{"compound": "4H-SiC", "space_group": "P6₃mc", "system": "interstitial oxygen atom adjacent to titanium replacing silicon, 4H polytype, charge +1, spin 1/2, on the quasi-cubic site of Si, about Cs symmetry, nucleus: Ti with 1 O at 1.93 Å and 5 C at 1.97 to 2.83 Å, part of the defect, 2.35 Å from the atom with the most spin", "method": "r2SCAN on HSE06 geometries", "remark": "transition-metal guests' couplings missed their lab check; the orbital term is left out, and may be large; in a test radical the isotropic part was over 25% off the all-electron value", "dipolar hyperfine constant T for ⁴⁷Ti (A∥ = a_iso + 2T) [MHz]": 2.34}
{"compound": "β-Ga₂O₃", "space_group": "C2/m", "system": "titanium replacing gallium adjacent to carbon replacing oxygen, charge 0, spin 1/2, on the Ga site with 6 O at a mean 2.00 Å and the O site with 3 Ga at a mean 1.87 Å, about Cs symmetry, nucleus: Ti with 1 C at 1.91 Å and 5 O at 1.92 to 2.15 Å, part of the defect, 1.91 Å from the atom with the most spin", "method": "DFT-HSE06", "remark": "transition-metal guests' couplings missed their lab check; this charge is never the stable one; the orbital term is left out, and may be large", "dipolar hyperfine constant T for ⁴⁷Ti (A∥ = a_iso + 2T) [MHz]": 2.69}
{"compound": "monoclinic ZrO₂", "system": "oxygen vacancy adjacent to titanium replacing zirconium, charge 0, spin 1, on the O site with 3 Zr at a mean 2.09 Å, about C1 symmetry, nucleus: Ti with 6 O at 2.04 to 2.28 Å, part of the defect and with the most spin", "method": "DD-PBE0 on HSE06 geometries", "remark": "transition-metal guests' couplings missed their lab check; the orbital term is left out, and may be large", "dipolar hyperfine constant T for ⁴⁷Ti (A∥ = a_iso + 2T) [MHz]": 8.41}
{"compound": "AlN", "system": "interstitial hydrogen atom adjacent to titanium replacing aluminum, charge +1, spin 1/2, about Cs symmetry, nucleus: Ti with 4 N at 1.94 to 2.14 Å, part of the defect and with the most spin", "method": "DFT-HSE06", "remark": "transition-metal guests' couplings missed their lab check; this charge is never the stable one; the orbital term is left out, and may be large", "dipolar hyperfine constant T for ⁴⁷Ti (A∥ = a_iso + 2T) [MHz]": 15.6}
{"compound": "tetragonal SrTiO3", "space_group": "I4/mcm", "system": "W on Ti's site, charge +1, spin 1/2, about C1 symmetry, nucleus: Ti with 6 O at 1.88 to 2.02 Å, 3.92 Å from the atom with the most spin", "method": "r2SCAN on HSE06 geometries", "remark": "hardly checked against measurements for such a metal; some of the distortion may be the host's own; the orbital term is left out, and may be large; in a test radical the isotropic part was over 25% off the all-electron value", "dipolar hyperfine constant T for ⁴⁷Ti (A∥ = a_iso + 2T) [MHz]": 1.60}
{"compound": "ferroelectric orthorhombic HfO₂", "system": "titanium replacing hafnium adjacent to fluorine replacing oxygen, charge 0, spin 1/2, on the O site with 3 Hf at a mean 2.10 Å, about C1 symmetry, nucleus: Ti with 6 O at 2.04 to 2.39 Å and 1 F at 2.15 Å, part of the defect and with the most spin", "method": "PBEsol on HSE06 geometries", "remark": "transition-metal guests' couplings missed their lab check; the electron may be partly the host's own; the orbital term is left out, and may be large", "dipolar hyperfine constant T for ⁴⁷Ti (A∥ = a_iso + 2T) [MHz]": 16.0}